DFT results

Compound & Case & Functional & Remark & Result \\
\hline
4H-CSi & Mn hopping between interstitial positions, path: the lowest for long-range travel within one plane, charge +2 & GGA-PBEsol & the supercell may bias an open shell's anisotropy; not checked against measurements & dE_m/dε for in-plane biaxial strain, (001) plane (ε > 0 in tension) 35 meV/%; (∂Em/∂ε)_min over orientations, uniaxial stress along [100], tension positive -3 meV/%; highest change in migration barrier per unit tensile strain over all orientations, uniaxial stress along [100] 40 meV/% \\
monoclinic HfO2 & Fe hopping between interstitial positions, path: the lowest for long-range travel, charge +3 & GGA-PBEsol & a change of spin could lower the barrier; a rival form or path lies close; the supercell may bias an open shell's anisotropy; not checked against measurements & dE_m/dε for in-plane biaxial strain, (001) plane (ε > 0 in tension) 13 meV/%; strain coefficient of the migration energy under uniaxial tension along [100] 30 meV/% \\